Within HSE06, the point defect B_{C} in 3C-SiC (1 in 27) (remark: doubtful) is found to have a net spin moment of the cell of 0.250 μB and a largest spin moment on one atom of 0.053 μB.
Within PBEsol, the neutral point defect H_{i} in orthorhombic ordered Zr0.25Ti0.75O2 (C222, No. 21) (36-atom cell) (remark: doubtful) is found to have a net spin moment of the cell of 0.333 μB and a largest spin moment on one atom of 0.058 μB.
Within LDA, Pb substituting for Al in AlVO4 (P63mc) (1 in 6) is found to have a net spin moment of the cell of 1 μB and a largest spin moment on one atom of 0.342 μB.
Within PBEsol, the point defect N_{O} in cubic ZrOS (P213, No. 198) (12.5% N) is found to have a net spin moment of the cell of 0.928 μB and a largest spin moment on one atom of 0.298 μB.
Within PBEsol, the neutral point defect Li_{i} in trigonal LaYO3 (P3m1, No. 156) (30-atom cell) (remark: doubtful) is found to have a net spin moment of the cell of 0.998 μB.
Within r2SCAN, the point defect Ga_{Ge} in alpha-quartz GeO2 (P3121, No. 152) (11.1% Ga) is found to have a net spin moment of the cell of 1 μB and a largest spin moment on one atom of 0.365 μB.
Within r2SCAN, the neutral point defect V_{Na} (6-fold site) in phase III Na2SO4 (28-atom cell) is found to have a net spin moment of the cell of 1 μB and a largest spin moment on one atom of 0.128 μB.
Within PBEsol, the point defect Pb_{Al} in hexagonal In2GaAlO6 (P-6m2, No. 187) (1 in 4) (remark: doubtful) is found to have a net spin moment of the cell of 0.129 μB and a largest spin moment on one atom of 0.030 μB.
Within RPBE+U, the point defect In_{Mn} in rhombohedral CdMnS2 (R3m, No. 160) (25% In) (remark: doubtful: the moment doesn't fit the electron count, so bands are partly filled on this k-mesh) is found to have a net spin moment of the cell of 14.31 μB and a largest spin moment on one atom of 4.487 μB.
Within PBEsol, the point defect N_{O} in wurtzite ZnO (P63mc, No. 186) (4.17% N) is found to have a net spin moment of the cell of 0.979 μB and a largest spin moment on one atom of 0.254 μB.
Within PBE+D4, the point defect C_{N} (next to 1 Si) in trigonal ZnSiN2 (P3m1, No. 156) (1 in 18) (remark: doubtful: the moment doesn't fit the electron count, so bands are partly filled on this k-mesh) is found to have a net spin moment of the cell of 0.778 μB and a largest spin moment on one atom of 0.169 μB.
The neutral point defect V_{N} (next to 1 Ge and 2 Si) in tetragonal ordered Ge0.5Si2.5N4 (I-4, No. 82) (28-atom cell) was studied in PBEsol+D3(BJ), where its net spin moment of the cell equals 0.999 μB and its largest spin moment on one atom equals 0.159 μB.
Se substituting for P in hexagonal Na3P (P63/mmc) (1 in 6) was studied in PBE+D3 (remark: doubtful), where its net spin moment of the cell equals 0.001 μB and its largest spin moment on one atom equals 0.000 μB.
A neutral Mo vacancy in 2H-MoS2 (P63/mmc) (24-atom cell) was studied in WC (remark: doubtful: the moment doesn't fit the electron count, so bands are partly filled on this k-mesh), where its net spin moment of the cell equals 1.872 μB and its largest spin moment on one atom equals 0.229 μB.
Within PBEsol, the point defect Ge_{Al} (next to 4 P) in trigonal Al3P2As (P3m1, No. 156) (1 in 12) (remark: doubtful) is found to have a net spin moment of the cell of 0.443 μB and a largest spin moment on one atom of 0.068 μB.
The point defect Sn_{Sb} (site 2 of 3) in a sheet of BiSb3S3Te3 (1 in 6) was studied in LDA (remark: doubtful), where its net spin moment of the cell equals 0.000 μB and its largest spin moment on one atom equals 0.000 μB.
Within LDA, the neutral point defect V_{Al} in tetragonal ordered AlP0.5As0.5 (P-4m2, No. 115) (32-atom cell) (remark: doubtful: the moment doesn't fit the electron count, so bands are partly filled on this k-mesh) is found to have a net spin moment of the cell of 1.667 μB and a largest spin moment on one atom of 0.348 μB.
Within PBEsol, the neutral point defect H_{i} in monoclinic ScCu3In2O6 (C2/m, No. 12) (36-atom cell) (remark: doubtful: the moment doesn't fit the electron count, so bands are partly filled on this k-mesh) is found to have a net spin moment of the cell of 0.889 μB and a largest spin moment on one atom of 0.161 μB.
Within RPBE, the neutral point defect V_{Li} in rhombohedral NaLiNb2O6 (R3, No. 146) (40-atom cell) is found to have a net spin moment of the cell of 0.956 μB and a largest spin moment on one atom of 0.077 μB.
Within PBE0, the point defect Sn_{P} in trigonal ordered GaP0.5As0.5 (P3m1, No. 156) (1 in 9) (remark: doubtful) is found to have a net spin moment of the cell of 1 μB.
Within PBEsol, the point defect H_{O} (site 1 of 4) in monoclinic LaYNb2O8 (C2, No. 5) (12.5% H) (remark: doubtful: the run may have ended in a false, metastable or unconverged electronic or spin state) is found to have a net spin moment of the cell of 0.042 μB and a largest spin moment on one atom of 0.020 μB.
Within PBEsol0, the point defect Al_{Sn} (site 1 of 2) in trigonal SnSi2Ge3 (P3m1, No. 156) (1 in 8) (remark: doubtful) is found to have a net spin moment of the cell of 0.000 μB and a largest spin moment on one atom of 0.000 μB.
The point defect Sb_{Ge} in cubic KAgGeF6 (F-43m, No. 216) (1 in 4) was studied in PBEsol, where its net spin moment of the cell equals 0.945 μB and its largest spin moment on one atom equals 0.206 μB.
Within PBEsol, S substituting for F in H4PF (P63mc) (1 in 6) is found to have a net spin moment of the cell of 1 μB and a largest spin moment on one atom of 0.127 μB.